DFT results

Within r2SCAN meta-GGA, Al₂AsS₄ (P4/nnc) is found to have a formation energy of -0.88 eV/atom.
Within r2SCAN meta-GGA, MgPd12Bi3 (P4/mmm) is found to have a formation energy of -0.31 eV/atom.
Au6GaSn (R-3) was studied in r2SCAN meta-GGA, where its formation energy equals -0.02 eV/atom.
Within r2SCAN meta-GGA, the Rh-Au-Zn compound RhAu₄Zn₅ (P4/mmm) is found to have a formation energy of -0.28 eV/atom.
Tb2Si2O7 (P-1) was studied in r2SCAN meta-GGA, where its formation energy equals -3.51 eV/atom.
potassium strontium manganese bromide (KSr₂MnBr₈) (P2/m) was studied in r2SCAN+U+rVV10, where its formation energy equals -1.75 eV/atom.
RbH2PO4·H2O (P21/c) was studied in r2SCAN meta-GGA, where its formation energy equals -1.71 eV/atom.
Within r2SCAN meta-GGA, nickel gallium germanide (Ni₅Ga₂Ge) (I4/mmm) is found to have a formation energy of -0.26 eV/atom.
Within r2SCAN+rVV10, TlSbSeS (P1̄) is found to have a formation energy of -0.39 eV/atom.
niobium selenide (Nb₂Se₃) (C2/m) was studied in r2SCAN meta-GGA, where its formation energy equals -1.00 eV/atom.
NaLiBa2Cl6 (P21/c) was studied in r2SCAN+rVV10, where its formation energy equals -2.65 eV/atom.
RbAgC2 (P4/mmm) was studied in r2SCAN meta-GGA, where its formation energy equals 0.33 eV/atom.
Ba2As6O11 (P1) was studied in r2SCAN meta-GGA, where its formation energy equals -1.79 eV/atom.
Within r2SCAN meta-GGA, the Ca-Al-Bi compound Ca₆Al₂Bi (Immm) is found to have a formation energy of -0.38 eV/atom.
the Sr-Pt-Ga compound SrPtGa₂ (Cmcm) was studied in r2SCAN meta-GGA, where its formation energy equals -0.81 eV/atom.
Within r2SCAN meta-GGA, MnAs2 (Pnnm) is found to have a formation energy of -0.28 eV/atom.
Within r2SCAN meta-GGA, the V-Ni-Pt compound V₂Ni₉Pt (P4/mmm) is found to have a formation energy of -0.15 eV/atom.
Within r2SCAN meta-GGA, the Sr-Mg-Au-Ga compound SrMgAu₂Ga₂ (P3̄m1) is found to have a formation energy of -0.64 eV/atom.
Within r2SCAN+rVV10, VS₂H (P2₁/m) is found to have a formation energy of -0.83 eV/atom.
Within r2SCAN meta-GGA, Nb2Pd9Cu (P4/mmm) is found to have a formation energy of -0.34 eV/atom.
sodium indium aluminum telluride (Na₂InAlTe₄) (I4̄) was studied in r2SCAN+rVV10, where its formation energy equals -0.76 eV/atom.
ThSF₂ (Pmmn) was studied in r2SCAN meta-GGA, where its formation energy equals -3.67 eV/atom.
Within r2SCAN+rVV10, C16H24Mn2N2O10 (P-1) is found to have a formation energy of -0.57 eV/atom.
Within r2SCAN+U+rVV10, WICl₃ (C2/c) is found to have a formation energy of -0.75 eV/atom.
Within r2SCAN meta-GGA, the Sr-Ni-Bi compound Sr₅Ni₂Bi (I4/mcm) is found to have a formation energy of -0.28 eV/atom.
the Ca-Ag-In-Sn compound Ca₂Ag₃InSn₄ (P4̄m2) was studied in r2SCAN meta-GGA, where its formation energy equals -0.31 eV/atom.
Within r2SCAN meta-GGA, the Ag-Bi compound Ag₅Bi (Cmmm) is found to have a formation energy of 0.07 eV/atom.
La6Pt5 (C2/m) was studied in r2SCAN meta-GGA, where its formation energy equals -1.16 eV/atom.
titanium manganese arsenide (Ti₆MnAs₂) (P6̄2m) was studied in r2SCAN meta-GGA, where its formation energy equals -0.63 eV/atom.
lead chromium tantalum oxide (Pb₂CrTaO₆) (Fm3̄m) was studied in r2SCAN+U, where its formation energy equals -2.28 eV/atom.
Within r2SCAN meta-GGA, nickel aluminum antimonide (Ni₁₂Al₃Sb) (P4/mmm) is found to have a formation energy of -0.34 eV/atom.
Within r2SCAN meta-GGA, copper magnesium tin sulfide (CuMgSnS₄) (Imma) is found to have a formation energy of -0.69 eV/atom.